harmonic transition-state theory on RPBE//rev-vdW-DF2 predicts that the reaction CH2C(C)CH* → CH2CC* + CH* on Ru(0001) has a log10 k_f(200 °C) in s⁻¹ of 7.0, a log10 k_f(300 °C) in s⁻¹ of 8.2, a log10 k_f(400 °C) in s⁻¹ of 9.0 and a log10 of the site-normalized backward rate constant in s⁻¹ at unit coverages, 300 °C of 2.5.